DFT results

| formula | space group | theory | quadrupole coupling size (Ga) [MHz] | highest NQR line (Ga) [MHz] |
|---|---|---|---|---|
| Y$_3$Mg$_3$CuGa$_2$ | #189 | r²SCAN | 18.2 | 9.08 |